Simulation summary

## amorphous C40Si31H29 at 1.736 g/cm³
r2SCAN+rVV10 results
remark: a learned potential made the glass
harmonic heat capacity (500 K): 1.24 J/(g K)
harmonic heat capacity (600 K): 1.34 J/(g K)

## a-MnCoBP (atomic ratio Mn:Co:B:P = 35:31:20:14)
r2SCAN meta-GGA results
remark: a learned potential made the glass
harmonic heat capacity (500 K): 0.531 J/(g K)
harmonic heat capacity (600 K): 0.541 J/(g K)

## amorphous La72Al28 oxide
r2SCAN+rVV10 results
remark: a learned potential made the glass
harmonic heat capacity (100 K): 0.183 J/(g K)
harmonic heat capacity (150 K): 0.259 J/(g K)
harmonic heat capacity (200 K): 0.313 J/(g K)
harmonic heat capacity (250 K): 0.351 J/(g K)
harmonic heat capacity (300 K): 0.378 J/(g K)
harmonic heat capacity (400 K): 0.412 J/(g K)

## a-Si29.1P3.6O67.3
r2SCAN+rVV10 results
remark: a learned potential made the glass
harmonic heat capacity (100 K): 0.260 J/(g K)
harmonic heat capacity (150 K): 0.409 J/(g K)
harmonic heat capacity (200 K): 0.535 J/(g K)
harmonic heat capacity (250 K): 0.641 J/(g K)
harmonic heat capacity (300 K): 0.731 J/(g K)
harmonic heat capacity (400 K): 0.870 J/(g K)

## amorphous In20Ge14Se50S16
r2SCAN+rVV10 results
remark: a learned potential made the glass
harmonic heat capacity (500 K): 0.313 J/(g K)
harmonic heat capacity (600 K): 0.316 J/(g K)

## a-SbTeSe (atomic ratio Sb:Te:Se = 59:23:18)
r2SCAN+rVV10 results
remark: a learned potential made the glass
harmonic heat capacity (500 K): 0.214 J/(g K)
harmonic heat capacity (600 K): 0.215 J/(g K)

## a-In30.4Ga6.7Sn2.4O60.5
r2SCAN+rVV10 results
remark: a learned potential made the glass
harmonic heat capacity (500 K): 0.435 J/(g K)
harmonic heat capacity (600 K): 0.447 J/(g K)

## a-InGeSe (atomic ratio In:Ge:Se = 13:22:65)
r2SCAN+rVV10 results
remark: a learned potential made the glass
harmonic heat capacity (500 K): 0.298 J/(g K)
harmonic heat capacity (600 K): 0.299 J/(g K)

## a-CoZr (atomic ratio Co:Zr = 89:11)
r2SCAN meta-GGA results
remark: a learned potential made the glass; some cells are partly ordered
harmonic heat capacity (100 K): 0.229 J/(g K)
harmonic heat capacity (150 K): 0.303 J/(g K)
harmonic heat capacity (200 K): 0.339 J/(g K)
harmonic heat capacity (250 K): 0.359 J/(g K)
harmonic heat capacity (300 K): 0.370 J/(g K)
harmonic heat capacity (400 K): 0.382 J/(g K)

## a-Si–Y–O (21.4 at.% Si, 14.3 at.% Y and 64.3 at.% O)
r2SCAN+rVV10 results
remark: a learned potential made the glass
harmonic heat capacity (100 K): 0.226 J/(g K)
harmonic heat capacity (150 K): 0.344 J/(g K)
harmonic heat capacity (200 K): 0.438 J/(g K)
harmonic heat capacity (250 K): 0.512 J/(g K)
harmonic heat capacity (300 K): 0.571 J/(g K)
harmonic heat capacity (400 K): 0.657 J/(g K)

## a-Zr–La–O–N (32.3 at.% Zr, 2.8 at.% La, 57.1 at.% O and 7.8 at.% N)
r2SCAN+rVV10 results
remark: a learned potential made the glass
harmonic heat capacity (100 K): 0.171 J/(g K)
harmonic heat capacity (150 K): 0.269 J/(g K)
harmonic heat capacity (200 K): 0.344 J/(g K)
harmonic heat capacity (250 K): 0.399 J/(g K)
harmonic heat capacity (300 K): 0.438 J/(g K)
harmonic heat capacity (400 K): 0.488 J/(g K)

## a-Zn–Al–O (30.4 at.% Zn, 15.7 at.% Al and 53.9 at.% O)
r2SCAN+rVV10 results
remark: a learned potential made the glass
harmonic heat capacity (100 K): 0.246 J/(g K)
harmonic heat capacity (150 K): 0.357 J/(g K)
harmonic heat capacity (200 K): 0.446 J/(g K)
harmonic heat capacity (250 K): 0.514 J/(g K)
harmonic heat capacity (300 K): 0.565 J/(g K)
harmonic heat capacity (400 K): 0.633 J/(g K)

## amorphous Si79Al21 oxynitride with 13% N
r2SCAN+rVV10 results
remark: a learned potential made the glass; the cells have voids
harmonic heat capacity (100 K): 0.241 J/(g K)
harmonic heat capacity (150 K): 0.396 J/(g K)
harmonic heat capacity (200 K): 0.529 J/(g K)
harmonic heat capacity (250 K): 0.642 J/(g K)
harmonic heat capacity (300 K): 0.736 J/(g K)
harmonic heat capacity (400 K): 0.879 J/(g K)

## a-SiC0.667 (2.644 g/cc)
r2SCAN+rVV10 results
remark: a learned potential made the glass
harmonic heat capacity (500 K): 0.964 J/(g K)
harmonic heat capacity (600 K): 1.01 J/(g K)

## a-Si–Zn–Y–Na–O (22.6 at.% Si, 8.8 at.% Zn, 4.2 at.% Y, 2.7 at.% Na and 61.7 at.% O)
r2SCAN+rVV10 results
remark: a learned potential made the glass
harmonic heat capacity (500 K): 0.780 J/(g K)
harmonic heat capacity (600 K): 0.821 J/(g K)

## a-GaGeTe (atomic ratio Ga:Ge:Te = 9:7:84)
r2SCAN+rVV10 results
remark: a learned potential made the glass
harmonic heat capacity (500 K): 0.208 J/(g K)
harmonic heat capacity (600 K): 0.209 J/(g K)